CuRuTaO6 [No. 102] by r2SCAN -> mean atomic volume 10.9 A^3/atom
YAgP2 [P4/nmm] by r2SCAN -> mean atomic volume 18.8 A^3/atom
Hf4RhN2 [Cmcm] by r2SCAN -> mean atomic volume 15.0 A^3/atom
LaFeAl4 [No. 51] by r2SCAN -> mean atomic volume 18.5 A^3/atom